Simulation summary

Compound, Symmetry, Functional, Result
SrCaSi4, P-3m1, r²SCAN, magnitude of C_Q(Ca) 1.23 MHz; highest NQR transition frequency for Ca 0.263 MHz
orthorhombic ZnMnHfS4, Imma, r²SCAN, magnitude of C_Q(Mn) 20.8 MHz; highest NQR transition frequency for Mn 6.18 MHz; V_zz(Hf) -8.77 ×10²¹ V/m²; (V_xx − V_yy)/V_zz at the Hf site 0.54; magnitude of C_Q(Hf) 715 MHz; highest NQR transition frequency for Hf 148 MHz
orthorhombic Rb2CuClF3, Aea2, r²SCAN+U, magnitude of C_Q(Cl) 19.1 MHz; highest NQR transition frequency for Cl 9.60 MHz
CoPt2Cu, R-3m, r²SCAN, magnitude of C_Q(Cu) 11.5 MHz; highest NQR transition frequency for Cu 5.75 MHz
orthorhombic SrCrF5, P2_12_12_1, r²SCAN+U, magnitude of C_Q(Cr) 10.7 MHz; highest NQR transition frequency for Cr 5.38 MHz
hexagonal Ti6In2S, P-62m, r²SCAN, magnitude of C_Q(S) 5.92 MHz; highest NQR transition frequency for S 2.96 MHz
orthorhombic BaPdGe3, Cmcm, r²SCAN, magnitude of C_Q(Pd) 31.1 MHz; highest NQR transition frequency for Pd 9.29 MHz
tetragonal ZrTi2AgC, P4/mmm, r²SCAN, magnitude of C_Q(Ti) 75.3 MHz; highest NQR transition frequency for Ti 16.1 MHz; V_zz(Ag) 0.63 ×10²¹ V/m²; (V_xx − V_yy)/V_zz at the Ag site 0.00; V_zz(C) 0.17 ×10²¹ V/m²; (V_xx − V_yy)/V_zz at the C site 0.00
NaCaSiO3(OH), P21, r²SCAN, magnitude of C_Q(Ca) 1.87 MHz; highest NQR transition frequency for Ca 0.400 MHz; V_zz(H) 1.86 ×10²¹ V/m²; (V_xx − V_yy)/V_zz at the H site 0.14; magnitude of C_Q(H) 0.129 MHz; highest NQR transition frequency for H 0.101 MHz
tetragonal MoCrB2, I-4m2, r²SCAN, magnitude of C_Q(Cr) 9.62 MHz; highest NQR transition frequency for Cr 5.00 MHz
orthorhombic TaCoPd, Cmcm, r²SCAN, magnitude of C_Q(Co) 40.1 MHz; highest NQR transition frequency for Co 7.74 MHz; V_zz(Pd) 6.62 ×10²¹ V/m²; (V_xx − V_yy)/V_zz at the Pd site 0.38; magnitude of C_Q(Pd) 106 MHz; highest NQR transition frequency for Pd 30.9 MHz
orthorhombic TaIrPd, Cmcm, r²SCAN, magnitude of C_Q(Pd) 118 MHz; highest NQR transition frequency for Pd 32.5 MHz
orthorhombic TiVB4, Immm, r²SCAN, magnitude of C_Q(V) 2.63 MHz; highest NQR transition frequency for V 0.560 MHz; V_zz(B) 0.36 ×10²¹ V/m²; (V_xx − V_yy)/V_zz at the B site 0.29; magnitude of C_Q(B) 0.358 MHz; highest NQR transition frequency for B 0.181 MHz
tetragonal Sc4Ge2N, I4/mmm, r²SCAN, magnitude of C_Q(N) 1.47 MHz; highest NQR transition frequency for N 1.10 MHz
monoclinic C6H14F4HfN2O2, C2/c, r²SCAN+rVV10, magnitude of C_Q(Hf) 1309 MHz; highest NQR transition frequency for Hf 281 MHz; V_zz(O) -12.1 ×10²¹ V/m²; (V_xx − V_yy)/V_zz at the O site 0.93; magnitude of C_Q(O) 7.52 MHz; highest NQR transition frequency for O 2.01 MHz
tetragonal VMoO5, P4/n, r²SCAN+U+rVV10, magnitude of C_Q(Mo) 1.93 MHz; highest NQR transition frequency for Mo 0.579 MHz
orthorhombic LiAuS, Fddd, r²SCAN, magnitude of C_Q(S) 15.0 MHz; highest NQR transition frequency for S 8.09 MHz
SrLa2C, P-3m1, r²SCAN, magnitude of C_Q(La) 25.9 MHz; highest NQR transition frequency for La 5.54 MHz; V_zz(C) 0.26 ×10²¹ V/m²; (V_xx − V_yy)/V_zz at the C site 0.00
rhombohedral Rb3K3HgBr8, R-3m, r²SCAN+rVV10, magnitude of C_Q(K) 1.44 MHz; highest NQR transition frequency for K 0.756 MHz
trigonal NaLi2YBi2, P-3m1, r²SCAN, magnitude of C_Q(Li) 0.046 MHz; highest NQR transition frequency for Li 0.023 MHz; V_zz(Y) -0.89 ×10²¹ V/m²; (V_xx − V_yy)/V_zz at the Y site 0.00; V_zz(Bi) 3.30 ×10²¹ V/m²; (V_xx − V_yy)/V_zz at the Bi site 0.00
monoclinic TiSbS4, C2/m, r²SCAN+rVV10, magnitude of C_Q(Sb) 38.8 MHz; highest NQR transition frequency for Sb 10.5 MHz
tetragonal Y6Sc2Al, P4_2/mnm, r²SCAN, magnitude of C_Q(Al) 0.961 MHz; highest NQR transition frequency for Al 0.271 MHz
tetragonal ScHfZrRh, P4mm, r²SCAN, magnitude of C_Q(Hf) 274 MHz; highest NQR transition frequency for Hf 58.7 MHz; V_zz(Zr) 4.09 ×10²¹ V/m²; (V_xx − V_yy)/V_zz at the Zr site 0.00; magnitude of C_Q(Zr) 17.4 MHz; highest NQR transition frequency for Zr 5.22 MHz
orthorhombic Rb2AuAs, Cmcm, r²SCAN+rVV10, magnitude of C_Q(As) 77.0 MHz; highest NQR transition frequency for As 38.5 MHz
tetragonal TaSb2, I4/mcm, r²SCAN, magnitude of C_Q(Sb) 148 MHz; highest NQR transition frequency for Sb 39.9 MHz
BaMg2PtIn, I4mm, r²SCAN, magnitude of C_Q(Mg) 4.04 MHz; highest NQR transition frequency for Mg 1.09 MHz; V_zz(In) -7.87 ×10²¹ V/m²; (V_xx − V_yy)/V_zz at the In site 0.00; magnitude of C_Q(In) 147 MHz; highest NQR transition frequency for In 24.5 MHz
tetragonal Ni2VGa, P4/mmm, r²SCAN, magnitude of C_Q(V) 0.642 MHz; highest NQR transition frequency for V 0.138 MHz; V_zz(Ga) -1.65 ×10²¹ V/m²; (V_xx − V_yy)/V_zz at the Ga site 0.00; magnitude of C_Q(Ga) 6.82 MHz; highest NQR transition frequency for Ga 3.41 MHz
orthorhombic BaSrOTe, Cmcm, r²SCAN+rVV10, magnitude of C_Q(Sr) 138 MHz; highest NQR transition frequency for Sr 23.0 MHz; V_zz(O) -0.74 ×10²¹ V/m²; (V_xx − V_yy)/V_zz at the O site 0.53; magnitude of C_Q(O) 0.457 MHz; highest NQR transition frequency for O 0.131 MHz
monoclinic Ca2Ni2Al, C2/c, r²SCAN, magnitude of C_Q(Ni) 12.5 MHz; highest NQR transition frequency for Ni 6.30 MHz; V_zz(Al) -1.64 ×10²¹ V/m²; (V_xx − V_yy)/V_zz at the Al site 0.46; magnitude of C_Q(Al) 5.80 MHz; highest NQR transition frequency for Al 1.67 MHz
monoclinic Sc2Hf3TiN6, C2/m, r²SCAN, magnitude of C_Q(Ti) 2.91 MHz; highest NQR transition frequency for Ti 0.624 MHz
orthorhombic RuBrF3, Cmmm, r²SCAN+rVV10, magnitude of C_Q(Br) 284 MHz; highest NQR transition frequency for Br 145 MHz
tetragonal CeFeSiN, P4/nmm, r²SCAN, magnitude of C_Q(N) 0.074 MHz; highest NQR transition frequency for N 0.056 MHz